compound; space group; functional; result
NaPuTeSe; R3m; r²SCAN+rVV10; "field gradient Vzz (Se) -1.11 ×10²¹ V/m²; field gradient's asymmetry (Se) 0.66"
BaEuPBr; R3m; r²SCAN+rVV10; "field gradient Vzz (Ba) 0.52 ×10²¹ V/m²; field gradient's asymmetry (Ba) 0.00; quadrupole coupling size (Ba) 2.99 MHz; highest NQR line (Ba) 1.50 MHz; field gradient Vzz (Eu) 8.52 ×10²¹ V/m²; field gradient's asymmetry (Eu) 0.00"
BaAg2TiSe3S; P1; r²SCAN+rVV10; "field gradient Vzz (Ba) -3.68 ×10²¹ V/m²; field gradient's asymmetry (Ba) 0.90; quadrupole coupling size (Ba) 21.0 MHz; highest NQR line (Ba) 11.8 MHz; field gradient Vzz (Ti) 2.21 ×10²¹ V/m²; field gradient's asymmetry (Ti) 0.88"
ZnSiP; C2/m; DFT-r2SCAN; "field gradient Vzz (Zn) 12.6 ×10²¹ V/m²; field gradient's asymmetry (Zn) 0.06; quadrupole coupling size (Zn) 37.1 MHz; highest NQR line (Zn) 11.1 MHz; field gradient Vzz (Si) 1.75 ×10²¹ V/m²; field gradient's asymmetry (Si) 0.23"
Ca2SiTe4; Pnma; r²SCAN+rVV10; "field gradient Vzz (Si) 0.25 ×10²¹ V/m²; field gradient's asymmetry (Si) 0.67"
CuC3N7H4; P-1; r²SCAN+rVV10; "field gradient Vzz (Cu) 13.6 ×10²¹ V/m²; field gradient's asymmetry (Cu) 0.58; quadrupole coupling size (Cu) 72.4 MHz; highest NQR line (Cu) 38.2 MHz"
La2AgC; Cmcm; DFT-r2SCAN; "field gradient Vzz (Ag) -11.2 ×10²¹ V/m²; field gradient's asymmetry (Ag) 0.66; field gradient Vzz (C) 0.49 ×10²¹ V/m²; field gradient's asymmetry (C) 0.56"
Rb5TaS4F2; Amm2; r²SCAN+rVV10; "field gradient Vzz (Ta) 4.86 ×10²¹ V/m²; field gradient's asymmetry (Ta) 0.84; quadrupole coupling size (Ta) 373 MHz; highest NQR line (Ta) 73.7 MHz; field gradient Vzz (F) -0.38 ×10²¹ V/m²; field gradient's asymmetry (F) 0.83"
SrAuF6; C2/m; DFT-r2SCAN; "field gradient Vzz (Sr) -3.76 ×10²¹ V/m²; field gradient's asymmetry (Sr) 0.68; quadrupole coupling size (Sr) 27.8 MHz; highest NQR line (Sr) 4.45 MHz"
Gd2HfN3; P-3m1; DFT-r2SCAN; "field gradient Vzz (Gd) -6.64 ×10²¹ V/m²; field gradient's asymmetry (Gd) 0.00; quadrupole coupling size (Gd) 204 MHz; highest NQR line (Gd) 102 MHz; field gradient Vzz (Hf) 6.69 ×10²¹ V/m²; field gradient's asymmetry (Hf) 0.00"
(H3O)UVO6; P2_1/c; r²SCAN+rVV10; "field gradient Vzz (U) 89.7 ×10²¹ V/m²; field gradient's asymmetry (U) 0.41; field gradient Vzz (V) 1.07 ×10²¹ V/m²; field gradient's asymmetry (V) 0.52; quadrupole coupling size (V) 1.35 MHz; highest NQR line (V) 0.281 MHz"
Na2LiAgCl4; Imma; DFT-r2SCAN; "field gradient Vzz (Li) 0.011 ×10²¹ V/m²; field gradient's asymmetry (Li) 0.59; quadrupole coupling size (Li) 0.010 MHz; highest NQR line (Li) 0.005 MHz; field gradient Vzz (Ag) -1.05 ×10²¹ V/m²; field gradient's asymmetry (Ag) 0.85"